Simulation summary

ordered TlIn₀.₇₅Al₀.₂₅S₂ (space group Cc) was studied in r2SCAN+rVV10, where its B0 equals 35 GPa.

chalcopyrite-ordered In₀.₅Ga₀.₅As was studied in HSE06, where its computed Eg equals 0.86 eV. In experiments on In0.5Ga0.5As (alloy, F-43m), the band gap is 0.81 eV.